Calculated properties

* TaScGe₄ (space group F222, #22): RPBE computed energy gap 0.00 eV
* GeHfSiN4 (space group Pm): PBEsol (remark: doubtful) directionally averaged hole effective mass (harmonic mean) 1.546 m₀
* TiGeSi, (010) film, about 9 Å thick (on the ordered crystal's own axes), with C for the outermost Ge: PBEsol work function 3.29 eV
* rutile VO2 (space group P42/mnm): BLYP DOS near EF (about ±0.2 eV) 0.526 states/eV per atom, spin polarisation in the vicinity of the Fermi level 95.47 %, maximum site-projected spin moment 0.841 μ_B
* BaPbSn2O6 (space group Amm2): PBEsol cell length a 8.205 Å, b lattice parameter 5.802 Å, lattice parameter c 5.839 Å
* GeCo (space group Pm3̄m, #221), (110) facet, thickness t = 10.4 Å: PBE net magnetic moment μ 0.33 Bohr magnetons per atom
* TiHf₂CN₂ (space group Imm2, #44), (010) facet, thickness t = 9.0 Å: MACE-MPA-0 (machine-learned potential) surface energy 1.56 J/m²
* CrB-type NbB (space group Cmcm), Se substituting for B, 1 in 14: PBEsol DOS near EF (about ±0.4 eV) 0.317 states/eV per atom